Calculated properties

DFT-r2SCAN run on BaMnP [P4/nmm] finished: heat of formation = -0.92 eV/atom
r2SCAN+rVV10 run on monoclinic Tl₃BiI₆ [C2/m, no. 12] finished: cell volume per atom = 42.3 Å³ per atom
DFT-r2SCAN run on triclinic EuB₄O₇ (europium(II) tetraborate) [P1, no. 1] (remark: the magnetic order is undecided) finished: max. atomic moment = 6.77 μB, saturation magnetisation μ_0M_s = 0.75 T, magnetic energy difference ΔE = E_other − E_FM (lowest-energy other order) = 0.0 meV per magnetic atom
DFT-r2SCAN run on CsCuF4 [I4/mcm] finished: total magnetic moment per atom = 0.00 μB/atom
DFT-r2SCAN run on monoclinic K₅Sc₃Mo₂S₁₀ [C2/m, no. 12] finished: max. atomic moment = 1.83 μB, saturation magnetisation μ_0M_s = 0.00 T, magnetic energy difference ΔE = E_other − E_FM (lowest-energy other order) = -172 meV per magnetic atom
DFT-r2SCAN run on orthorhombic EuAcO₃ [Pnma, no. 62] finished: total magnetic moment per atom = 1.20 μB/atom
DFT-PBE run on CrOF [Pmn21] finished: cell volume per atom = 10.8 Å³ per atom
r2SCAN+rVV10 run on orthorhombic GdOI [Pmmn, no. 59] finished: calculated band gap = 2.94 eV